DFT results

compound  space group  case  method  remark  result  lab value
C40 tantalum disilicide  P6_222  -  PBEsol  -  a-axis lattice constant 4.765 Å; lattice parameter c 6.555 Å  a = 4.784 Å (hexagonal)
MgGeN2 (magnesium germanium nitride)  P3m1  -  PBEsol  -  a-axis lattice constant 3.209 Å; lattice parameter c 5.369 Å; crystal density 4.333 g/cm³; average distance from each atom to its closest neighbor 1.875 Å  MgGeN2 (Pna21): density 4.41 g/cm³ (X-ray density, X-ray powder diffraction)
PtSnTe4  Imma  -  PET-MAD-S 1.6 (machine-learned potential)  -  Hill-averaged shear modulus G_H 15.82 GPa; Hill-averaged Young's modulus 39.65 GPa; Hill-averaged Poisson ratio 0.253; polycrystalline longitudinal elastic wave velocity v_l 2.575 km/s; transverse acoustic velocity v_T in polycrystalline form 1.480 km/s; Debye temperature from elastic wave velocities 154.8 K  -
Zn2SeS  P-4m2  -  r2SCAN  -  C44 44.99 GPa; Hill-averaged Poisson ratio 0.302; polycrystalline longitudinal elastic wave velocity v_l 4.919 km/s; transverse acoustic velocity v_T in polycrystalline form 2.621 km/s; Debye temperature from elastic wave velocities 315.5 K  -
AlGa3P2As2  R3m  (11-20) surface, 3.9 Å thick  LDA  -  ionization energy 5.61 eV  -
ordered Sn0.1Si0.4Ge0.5  I-4  -  LDA  -  a-axis lattice constant 8.864 Å; lattice parameter c 5.615 Å  -
BiSbTe3  P2_1/m  atomically thin sheet, layer count 2  PBE+D3(BJ)  -  average distance from each atom to its closest neighbor 3.029 Å; thickness d from the bottommost to the topmost atom 17.55 Å; average spacing between adjacent layers 10.07 Å  -
GaAlNP  R3m  (11-20) surface, 10.3 Å film  LDA  doubtful: it includes the strain energy of another functional's geometry  specific surface energy 0.54 J/m^2  -
MgAl2H8  -  Cd substituting for Al in a sheet, 1 in 8  PBE  doubtful: a missing or small moment may come from starting with too little spin, or none  WF 6.76 eV  -
rock salt lithium fluoride  -  neutral vacant Li site (VLi), cell size N_atoms = 32  PBE  -  mean radial displacement of the defect's first coordination shell (positive outward) 0.096 Å; maximum displacement of a host atom from its unrelaxed position 0.096 Å  -
TiSi (titanium monosilicide)  -  (100) thin film, ca. 10 Å thick  vdW-DF2  -  density of electronic states g(E) within roughly 0.2 eV on either side of the Fermi level 0.579 states/eV per atom  -
WPb2O5  C2/m  -  r2SCAN  -  harmonic mean of the directional hole effective masses 1.939 m0  -